First-principles data

| Compound | Case | Functional | Remark | Result |
|---|---|---|---|---|
| bare W(110) slab | reaction HfCp(NMe2)3 → C11H22HfN3* + H* (by C-H scission; HfCp(NMe2)3 = (cyclopentadienyl)tris(dimethylamido)hafnium), surface cell area 1.13 nm², p = 10 Pa | transition-state theory on r2SCAN+rVV10 | this method missed its lab check on sticking probabilities; crowded by its periodic images; the adsorbed molecule has a nearly broken bond | E_a(from adsorbed state, 250 °C) in the Arrhenius rate law 0.94 eV; base-10 logarithm of the Arrhenius A factor for reaction from the adsorbed precursor state in s⁻¹ at 250 °C 10.8; log10 of the first-order rate constant for reaction of the adsorbed species, in s⁻¹, at 250 °C 1.7 |
| amorphous HfO2 with 6.7 OH/nm² | reaction O-H* + Hf(NMe2)4 → O-Hf(NMe2)3* + HNMe2 (Hf(NMe2)4 = tetrakis(dimethylamido)hafnium) at a full inhibitor layer of bis(dimethylamino)dimethylsilane (bound by SiMe2(NMe2)2 + H* → SiC4H12N* + C2H7N; 1.7 per nm²), surface cell area 1.19 nm², p = 10 Pa | transition-state theory on optB88-vdW//r2SCAN+rVV10 | not checked against measurements; from a constrained structure, not a true saddle; includes a rearrangement of the surface; one patch of a glass that a learned potential made; the top may be a constrained point on the way into the layer; with estimated vibrations | E_a(from adsorbed state, 250 °C) in the Arrhenius rate law 1.26 eV; log10 of the first-order rate constant for reaction of the adsorbed species, in s⁻¹, at 250 °C -4.6; log k_b (base 10, backward reaction, s⁻¹) at 250 °C 0.6; log10 of the reaction probability per surface collision at 250 °C -13.6 |
| bare Cu(111) slab | reaction HfCl4 → HfCl3* + Cl* at a full inhibitor layer of pivalic acid (bound by tBuCOOH → C5H9O2* + ½ H2; 3.4 per nm²), surface cell area 1.48 nm², p = 10 Pa | transition-state theory on optB88-vdW//r2SCAN+rVV10 | not checked against measurements; from a constrained structure, not a true saddle; the inhibitors move aside, over an unknown barrier; the top may be a constrained point on the way into the layer; with estimated vibrations | E_a(from adsorbed state, 250 °C) in the Arrhenius rate law 1.27 eV; log10 of the first-order rate constant for reaction of the adsorbed species, in s⁻¹, at 250 °C -0.2; log k_b (base 10, backward reaction, s⁻¹) at 250 °C -6.6; log10 of the reaction probability per surface collision at 250 °C -13.3 |
| amorphous SiO2 with 4.1 OH/nm² | reaction O-H* + MoCl5 → O-MoCl4* + HCl, surface cell area 1.45 nm², p = 10 Pa | transition-state theory on rev-vdW-DF2//r2SCAN+rVV10 | this method missed its lab check on sticking probabilities; a lower path may exist; one patch of a glass that a learned potential made; the slab has a lower form | E_a(from adsorbed state, 250 °C) in the Arrhenius rate law 0.54 eV; log10 of the first-order rate constant for reaction of the adsorbed species, in s⁻¹, at 250 °C 8.1; log k_b (base 10, backward reaction, s⁻¹) at 250 °C 9.8; log10 of the reaction probability per surface collision at 250 °C -2.0 |
| hydroxylated monoclinic ZrO2(-111) facet bearing 4.5 bridging OH groups per square nanometer | reaction C4H9O2* + H2O → C4H10O2 + OH* at a full inhibitor layer of butanal (bound by butanal + H* → C4H9O*; 3.0 per nm²), surface cell area 1.33 nm², p = 10 Pa | transition-state theory on rev-vdW-DF2//r2SCAN+rVV10 | r2SCAN+rVV10 missed its lab check on layers' densities and losses; a higher saddle may lie on the way | E_a(from adsorbed state, 250 °C) in the Arrhenius rate law 1.20 eV; log10 of the first-order rate constant for reaction of the adsorbed species, in s⁻¹, at 250 °C 0.9; log k_b (base 10, backward reaction, s⁻¹) at 250 °C 11.0; log10 of the reaction probability per surface collision at 250 °C -10.1 |
| amorphous Si3N4 with 4.3 NH2 and 4.3 NH per nm², carrying the product of N-H* + Mo(NtBu)2(NMe2)2 → N-Mo(NtBu)2(NMe2)* + HNMe2 | reaction Mo(NtBu)2(NMe2)* + H2 → MoH(NtBu)2* + HNMe2, surface cell area 2.33 nm², p = 10 Pa | transition-state theory on rev-vdW-DF2//r2SCAN+rVV10 | not checked against measurements; its edge-sharing tetrahedra may be unusually reactive; one patch of a glass that a learned potential made; the adsorbed and transition states count from slightly different forms of the surface; the reference surface relaxed to a lower form; the slab has a lower form | E_a(from adsorbed state, 250 °C) in the Arrhenius rate law 1.39 eV; log10 of the first-order rate constant for reaction of the adsorbed species, in s⁻¹, at 250 °C -3.3 |
| bare Ru(0001) slab | reaction [C4H7O]* + Ru(PhEt)(Et-chd) → [C4H7O]Ru(PhEt)* + Et-chd (Ru(PhEt)(Et-chd) = (1-ethyl-1,4-cyclohexadiene)(ethylbenzene)ruthenium) at a full inhibitor layer of butanal (bound by butanal → C4H7O* + ½ H2; 3.8 per nm²), less one molecule per cell,, surface cell area 1.57 nm², p = 10 Pa | transition-state theory on optB88-vdW//r2SCAN+rVV10 | not checked against measurements; from a constrained structure, not a true saddle; with estimated vibrations | E_a(from adsorbed state, 250 °C) in the Arrhenius rate law 1.53 eV; log10 of the first-order rate constant for reaction of the adsorbed species, in s⁻¹, at 250 °C 0.3; log10 of the reaction probability per surface collision at 250 °C -9.3 |
| bare Mo(110) slab | reaction Mo(MeCp)(CO)2(NO) → O* + C8H7MoNO2* (Mo(MeCp)(CO)2(NO) = dicarbonyl(methylcyclopentadienyl)(nitrosyl)molybdenum) at a full inhibitor layer of acetylacetone (enol) (bound by Hacac → C5H7O2* + ½ H2; 3.3 per nm²), surface cell area 1.54 nm², p = 10 Pa | transition-state theory on r2SCAN+rVV10 | not checked against measurements; a higher saddle may lie on the way; the inhibitors move aside, over an unknown barrier; with estimated vibrations | E_a(from adsorbed state, 250 °C) in the Arrhenius rate law 1.97 eV; base-10 logarithm of the Arrhenius A factor for reaction from the adsorbed precursor state in s⁻¹ at 250 °C 9.6; log10 of the first-order rate constant for reaction of the adsorbed species, in s⁻¹, at 250 °C -9.4; log10 of the reaction probability per surface collision at 250 °C -22.1 |
| amorphous Al2O3 with 7.2 OH per nm² | reaction O-H* + Ru(EtCp)2 → O-Ru(EtCp)* + EtCpH (Ru(EtCp)2 = bis(ethylcyclopentadienyl)ruthenium) at a full inhibitor layer of (dimethylamino)trimethylsilane (bound by SiMe3(NMe2) + H* → SiC3H9* + C2H7N; 2.7 per nm²), 1.11 nm² cell, gas at 10 Pa | transition-state theory on optB88-vdW//r2SCAN+rVV10 | not checked against measurements; a higher saddle may lie on the way; from a constrained structure, not a true saddle; one patch of a glass that a learned potential made; the slab has a lower form; with estimated vibrations | E_a(from adsorbed state, 250 °C) in the Arrhenius rate law 3.44 eV; log10 of the first-order rate constant for reaction of the adsorbed species, in s⁻¹, at 250 °C -21.3; log10 of the reaction probability per surface collision at 250 °C -30.5 |
| clean p(2×2)-reconstructed Si(100) surface with asymmetric dimers | reaction SiCl4 → SiCl3* + Cl*, surface cell area 1.18 nm², p = 10 Pa | transition-state theory on r2SCAN+rVV10 | this method missed its lab check on sticking probabilities; a lower path may exist; the path was followed in a higher electronic state; with estimated vibrations | E_a(from adsorbed state, 250 °C) in the Arrhenius rate law 0.39 eV; base-10 logarithm of the Arrhenius A factor for reaction from the adsorbed precursor state in s⁻¹ at 250 °C 12.6; log10 of the first-order rate constant for reaction of the adsorbed species, in s⁻¹, at 250 °C 8.8; log k_b (base 10, backward reaction, s⁻¹) at 250 °C -10.1; log10 of the reaction probability per surface collision at 250 °C -3.8 |
| clean TiN(100) surface | reaction MoO2Cl2 → MoO2Cl* + Cl* at a full inhibitor layer of thiophene (bound by thiophene → C4H3S* + ½ H2; 3.9 per nm²), less one molecule per cell,, surface cell area 1.78 nm², p = 10 Pa | transition-state theory on r2SCAN+rVV10 | not checked against measurements; the inhibitors move aside, over an unknown barrier; with estimated vibrations | E_a(from adsorbed state, 400 °C) in the Arrhenius rate law 0.86 eV; base-10 logarithm of the Arrhenius A factor for reaction from the adsorbed precursor state in s⁻¹ at 400 °C 13.2; log10 of the first-order rate constant for reaction of the adsorbed species, in s⁻¹, at 400 °C 6.8; log k_b (base 10, backward reaction, s⁻¹) at 400 °C 8.7 |
| amorphous Ta2O5 with 4.7 OH/nm² | reaction O-H* + Ru(tmm)(CO)3 → O-Ru(CO)3(tmm·H)* (Ru(tmm)(CO)3 = tricarbonyl(trimethylenemethane)ruthenium) at a full inhibitor layer of acetylacetone (enol) (bound by Hacac + OH* → C5H7O2* + H2O; 3.1 per nm²), less one molecule per cell,, surface cell area 1.27 nm², p = 10 Pa | transition-state theory on HSE06-D3(BJ)//r2SCAN+rVV10 | not checked against measurements; one patch of a glass that a learned potential made; the slab has a lower form; with estimated vibrations | E_a(from adsorbed state, 250 °C) in the Arrhenius rate law 1.16 eV; log10 of the first-order rate constant for reaction of the adsorbed species, in s⁻¹, at 250 °C 1.0; log k_b (base 10, backward reaction, s⁻¹) at 250 °C 4.9; base-10 logarithm of the per-site forward rate in s⁻¹ at 250 °C, assuming no reverse reaction -4.3 |